First-principles data

compound	system	method	remark	result
amorphous In-Ga-Zn oxide (In:Ga:Zn = 2:1:1)	O atom (bonded to 2 In and 2 Zn; 3.74 Å from the defect) at an O vacancy (charge 0; the missing O was bonded to 3 In; nearest metals In at 1.7 Å, In at 1.9 Å, In at 2.3 Å, In at 3.1 Å and Ga at 3.3 Å)	LAK on r2SCAN geometries	such values missed their lab check; a learned potential made the glass	¹⁷O quadrupole coupling C_Q (eQV_zz/h) 0.88 MHz
underdense amorphous InGaZnO₄ of density 4.75 g/cm³	O atom (bonded to 1 Ga and 2 Zn; to 1 In, 1 Ga and 2 Zn without the defect; 3.35 Å from the defect) at interstitial H (charge -1; as a hydroxyl; nearest metals Zn at 2.4 Å, In at 2.7 Å, In at 2.8 Å, Zn at 2.9 Å and In at 2.9 Å)	HSE06 on r2SCAN geometries	such values missed their lab check; a learned potential made the glass; metals trap two of the electrons, and in HSE06 such forms are almost never as stable as charge +1; includes a lasting rearrangement of the glass; the sign means little, as η is near 1	¹⁷O quadrupole coupling C_Q (eQV_zz/h) -4.17 MHz
amorphous In-Ga-Zn-O (In:Ga:Zn = 1:3:2)	O atom (bonded to 2 Ga and 2 Zn; 3.81 Å from the defect) at an O vacancy (charge 0; the missing O was bonded to 2 In, 1 Ga and 1 Zn; nearest metals In at 1.8 Å, In at 1.9 Å, Ga at 2.2 Å, Zn at 2.5 Å and Ga at 3.6 Å)	r2SCAN	such values missed their lab check; a learned potential made the glass	¹⁷O quadrupole coupling C_Q (eQV_zz/h) -2.81 MHz; electric field gradient asymmetry parameter 0.63
amorphous In-Ga oxide (In:Ga = 1:2)	O atom (bonded to 2 Ga; 3.71 Å from the defect) at interstitial H (charge -1; as a hydroxyl; nearest metals In at 2.6 Å, In at 2.7 Å, Ga at 2.9 Å, Ga at 3.0 Å and Ga at 3.2 Å)	LAK on r2SCAN geometries	such values missed their lab check; a learned potential made the glass; metals trap two of the electrons, and in HSE06 such forms are almost never as stable as charge +1; includes a lasting rearrangement of the glass	¹⁷O quadrupole coupling C_Q (eQV_zz/h) 5.13 MHz
amorphous In-Ga-Zn-O (In:Ga:Zn = 3:1:1)	O atom (bonded to 3 In and 1 Zn; to 2 In and 1 Zn without the defect; 1.91 Å from the defect) at an O vacancy holding one H (charge -1; as H on metal; the missing O was bonded to 2 In and 1 Zn; nearest metals In at 1.6 Å, In at 2.1 Å, In at 2.2 Å, Zn at 2.6 Å and Zn at 3.1 Å)	HSE06 on r2SCAN geometries	such values missed their lab check; a learned potential made the glass; it may ionize in a larger cell; metals trap two of the electrons, and in HSE06 such forms are almost never as stable as charge +1	¹⁷O quadrupole coupling C_Q (eQV_zz/h) 3.79 MHz
amorphous indium-gallium oxide (1:1 In:Ga)	O atom (bonded to 1 In and 2 Ga; 3.16 Å from the defect) at interstitial H (charge -1; as H on metal; nearest metals In at 1.9 Å, In at 2.0 Å, Ga at 2.6 Å, In at 2.9 Å and Ga at 3.4 Å)	HSE06 on r2SCAN geometries	such values missed their lab check; a learned potential made the glass; usually not the lowest form at this charge; includes a lasting rearrangement of the glass	¹⁷O quadrupole coupling C_Q (eQV_zz/h) 5.44 MHz
amorphous In-Ga-Zn oxide (In:Ga:Zn = 4:2:3)	O atom (bonded to 2 In and 2 Zn; 3.24 Å from the defect) at an O vacancy (charge +2; the missing O was bonded to 2 In and 2 Zn; nearest metals In at 2.2 Å, Zn at 2.3 Å, Zn at 2.4 Å, In at 2.5 Å and In at 3.4 Å)	HSE06 on r2SCAN geometries	such values missed their lab check; a learned potential made the glass; the sign means little, as η is near 1	¹⁷O quadrupole coupling C_Q (eQV_zz/h) -1.67 MHz
amorphous In-Zn oxide (In:Zn = 1:3)	O atom (neighbours Zn at 2.06 Å (which has 3 O), Zn at 2.08 Å (4 O), Zn at 2.09 Å (5 O), In at 2.14 Å (5 O); 2.6 Å from the defect) at an O vacancy holding one H (charge +1; as H on metal; the missing O was bonded to 1 In and 3 Zn; nearest metals Zn at 2.0 Å, Zn at 2.0 Å, In at 2.4 Å, Zn at 2.4 Å and Zn at 3.2 Å)	LAK on r2SCAN geometries	such values missed their lab check; a learned potential made the glass	¹⁷O quadrupole coupling C_Q (eQV_zz/h) 4.79 MHz; electric field gradient asymmetry parameter 0.54